Ag4BC (space group P4/mmm)
functional: PBEsol
density of electronic states g(E) within roughly 0.2 eV on either side of the Fermi level: 0.477 states/eV per atom

Ti3Mo2WB6 (space group C2)
functional: HISS
computed band-gap energy: 0.0 eV

HgBe$_{3}$S$_{2}$Te$_{2}$ (space group P3m1)
functional: HSE06
formation energy per atom: -0.5 eV/atom

V$_{4}$Fe (space group I4/m), at p = 6 GPa
functional: PBEsol
remark: without LO-TO splitting
highest phonon wavenumber at q = 0 (without LO–TO splitting): 349 cm-1

SrAgSeCl (space group P4/nmm), on the lattice of SrAgTeCl
functional: SCAN0
computed direct gap E$_{g}$,dir: 2.668 eV

Mg$_{4}$Zn$_{3}$Ga (space group P4/mmm)
functional: rVV10
remark: doubtful: it includes the strain energy of another functional's geometry
formation energy per atom: -0.1 eV/atom

Y2PdAg (space group P4/mmm)
functional: rev-vdW-DF2
density of electronic states g(E) within roughly 0.2 eV on either side of the Fermi level: 0.777 states/eV per atom
mean carrier speed at the Fermi energy: 5.169 10⁵ m/s

antiperovskite Gd$_{3}$AlC
functional: r2SCAN
remark: without LO-TO splitting
highest phonon wavenumber at q = 0 (without LO–TO splitting): 259 cm-1

Ba$_{4}$O$_{3}$F$_{2}$ (space group C2/m)
functional: DD-RSH-CAM
computed direct gap E$_{g}$,dir: 6.402 eV

BiSb$_{3}$S$_{4}$F$_{4}$ (space group Pm)
functional: rVV10
remark: doubtful: the cell and its end members may not have kept one structure
E$_{mix}$ (ref. BiSF and SbSF, both Pnma): 1.948 meV atom⁻¹

BaTaNbO$_{6}$ (space group Cm), +0.75% strain applied along the [001] axis
functional: r2SCAN
a: 9.920 Å
b lattice parameter: 3.902 Å
c-axis lattice parameter: 7.920 Å
density: 5.938 g/cc
mean distance to the closest neighbouring atom: 1.962 Å
shortest Ba–neighbor distance in the first coordination shell: 2.652 Å

MgYCu$_{4}$ (space group F$\bar{4}$3m)
functional: r²SCAN-L
atomic volume: 16 Å³ per atom